Calculated properties

formula; space group; case; theory; remark; relative energy ΔE with respect to the preferred site in the middle of the terrace [eV]
TiN; Fm3̄m; atomic Cu_ads on the (100) face, Cu adsorbed in the middle of the terrace on unreconstructed vicinal (501), binding to 1 terrace Ti, 10.5 Å wide terraces, one Cu every 8.4 Å along the [010] step direction; PBEsol; "not checked against measurements; on a coarse k-mesh; may be a saddle"; 0.13